Q: What does r2SCAN give for tetragonal La2Ti3O9 [I4/mcm]?
A: The formation energy is -3.57 eV per atom.